hydroxylated α-cristobalite SiO₂(101) (single silanols, 4.9 OH/nm²), band of the Mg-O stretch of OH2 bonded to Mg (one mode per cell) at the reacting site before the step Mg-O-H* + Hf(NMe2)4 → Mg-O-Hf(NMe2)3* + HNMe2 (earlier: MgCp2 binds at O-H and loses Cp as CpH, then H2O replaces the grafted group's Cp with OH, releasing CpH), 1.6 nm² supercell by DFT (PBEsol) (remark: not checked against measurements; other bonds also changed, which the equation doesn't show; less sure, as it couples to atoms that were held) => surface-normal component of the infrared intensity per cell 22 km/mol